Simulation summary

Calculations on F on O's site next to Sn on Si's site in alpha-quartz SiO2 (space group P3221) (charge +1) with DFT-r2SCAN yield a Bader charge of O (one atom 3.5 Å from the defect's centre) of -1.56 e, a Bader charge of O (one atom 3.7 Å from the defect's centre) of -1.61 e, a Bader charge of O (mean over 2 atoms 4.1 Å from the defect's centre) of -1.61 e, a Bader charge of O (one atom 4.2 Å from the defect's centre) of -1.61 e, a Bader charge of Si (one atom 4.5 Å from the defect's centre) of 3.22 e and a Bader charge of Si (one atom 4.6 Å from the defect's centre) of 3.22 e.
Calculations on an Al_Hf center in m-hafnium dioxide (in the q = -1 charge state) with DFT-r2SCAN yield a Bader charge of O (one atom 3.5 Å from the defect's centre) of -1.30 e, a Bader charge of Hf (one atom 3.5 Å from the defect's centre) of 2.64 e, a Bader charge of Hf (one atom 3.6 Å from the defect's centre) of 2.66 e, a Bader charge of O (one atom 3.7 Å from the defect's centre) of -1.36 e and a Bader charge of Hf (one atom 3.7 Å from the defect's centre) of 2.64 e.
With r2SCAN on r2SCAN+rVV10 geometries, we obtain for a surface O atom (bonded to H and 3 La, and to Hf of the adsorbate; donating an H bond to N; 0.1 Å below the adsorbate-free surface's top heavy atom) beside the adsorbed product of the step O-H* + Hf(NMe2)4 → O-Hf(NMe2)3* + HNMe2 on hydroxylated hexagonal La2O3(0001) (10.0 OH/nm²) (coverage = 0.83/nm2) (remark: one of several forms of this termination; the surface is metastable, as it has a lower form; the product may have lower forms) a Bader charge of O (ground state) of -1.37 e.
Calculations on F on O's site next to Si on Hf's site in HfZrO4 (space group Pc) (polar orthorhombic phase, Hf and Zr in alternate (001) planes, charge -1, on the O site with 2 Hf at 2.13 to 2.25 Å and 2 Zr at 2.13 to 2.26 Å) with DFT-r2SCAN yield a Bader charge of O (one atom 2.0 Å from the defect's centre) of -1.48 e, a Bader charge of O (one atom 2.3 Å from the defect's centre) of -1.29 e, a Bader charge of Zr (one atom 2.4 Å from the defect's centre) of 2.66 e, a Bader charge of Zr (one atom 2.7 Å from the defect's centre) of 2.68 e, a Bader charge of Hf (one atom 2.7 Å from the defect's centre) of 2.66 e and a Bader charge of O (one atom 2.8 Å from the defect's centre) of -1.27 e.
With DFT-r2SCAN, we obtain for a Sn_Al center in alpha-aluminium oxide (space group R-3c, no. 167) (in the q = +1 charge state) a Bader charge of O (mean over 3 atoms 2.0 Å from the defect's centre) of -1.53 e, a Bader charge of O (mean over 3 atoms 2.1 Å from the defect's centre) of -1.57 e, a Bader charge of Al (one atom 2.8 Å from the defect's centre) of 2.51 e, a Bader charge of Al (mean over 3 atoms 2.9 Å from the defect's centre) of 2.51 e, a Bader charge of O (mean over 3 atoms 3.2 Å from the defect's centre) of -1.67 e and a Bader charge of Al (mean over 2 atoms 3.3 Å from the defect's centre) of 2.51 e.
With r2SCAN on r2SCAN+rVV10 geometries, we obtain for a surface O atom (bonded to 3 Zr, and to Hf of the adsorbate; 0.9 Å below the adsorbate-free surface's top heavy atom) beside the adsorbed product of the step O-Hf(C5H5)(NMe2)2* + H2O → O-Hf(C5H5)(NMe2)(OH)* + HNMe2 (earlier: HfCp(NMe2)3 binds at O-H and loses NMe2 as HNMe2) on hydroxylated monoclinic ZrO2(-111), with 4.5 bridging OH per nm² (coverage 0.75 per nm²) (remark: the product may have lower forms) a Bader charge of O (ground state) of -1.35 e and a Bader charge of O (with the core hole, counting its charge) of -0.84 e.
With DFT-r2SCAN, we obtain for the V_O–N_O pair in cubic indium sesquioxide (charge +1, atom: O with 4 In at 2.14 to 2.28 Å, 2.7 Å from the defect) a Bader charge of O (ground state) of -1.27 e and a change in the Bader charge of O (from the perfect crystal) of 0.02 e.
Calculations on an O atom (bonded to H and C, and to Al of the surface) of intact adsorbed EtOH on clean Al(111) surface (coverage = 0.91/nm2) with r2SCAN on r2SCAN+rVV10 geometries yield a Bader charge of O (ground state) of -1.33 e, a Bader charge of O (with the core hole, counting its charge) of -1.28 e and an adsorbate's gain of Bader electrons with the core hole (which overstates the charge transfer) of 0.52.
With DFT-r2SCAN, we obtain for the Si_Zn–Na_Zn pair in wurtzite zinc(II) oxide (space group P63mc, no. 186) (charge +1, atom: O with 1 Si at 1.63 Å, 2 Zn at 2.07 to 2.09 Å and 1 Na at 2.26 Å, 1.6 Å from the defect) a Bader charge of O (ground state) of -1.51 e and a change in the Bader charge of O (from the perfect crystal) of -0.24 e.
With r2SCAN on r2SCAN+rVV10 geometries, we obtain for an O atom (bonded to C and Al, and to Ti of the surface) of intact adsorbed AlMe2(OiPr) on TiN(100) (clean surface) (coverage = 0.86/nm2) (remark: the hole is probably overscreened in this small cell) a Bader charge of O (with the core hole, counting its charge) of -0.81 e and an adsorbate's gain of Bader electrons with the core hole (which overstates the charge transfer) of 0.33.
Calculations on a Sn_Hf center in hafnium orthosilicate (HfSiO4) (space group I41/amd, no. 141) (charge 0, atom: O with 1 Si at 1.63 Å, 1 Sn at 2.09 Å and 1 Hf at 2.26 Å, 2.1 Å from the defect) with DFT-r2SCAN yield a Bader charge of O (ground state) of -1.47 e and a change in the Bader charge of O (from the perfect crystal) of 0.01 e.
Calculations on the V_In–Si_Ga pair in IGZO (InGaZnO4) (space group P2/m, no. 10) (Ga and Zn ordered in rows, charge -2, on the In site with 6 O at 2.15 to 2.21 Å, atom: O with 1 Zn at 1.89 Å and 2 In at 2.05 to 2.06 Å, 2.4 Å from the defect) with DFT-r2SCAN yield a Bader charge of O (ground state) of -1.25 e and a change in the Bader charge of O (from the perfect crystal) of 0.03 e.